Crystal, Case, Functional, Remark, Gauche defect count of the molecular tails [per cell], "Average number of bonds between adsorbate and surface, N_b [per molecule]", Mean d(S_mol–Mg_surf) [Å]
bare MgO(100), "ordered monolayer of the thiol C8H18S (R-SH → RS* + H*, R = octyl, H* on a surface anion), 4.55 molecules per nm², 2 per cell", rev-vdW-DF2, "protons moved, so the layer isn't quite the equation's product", 0, 1, 2.69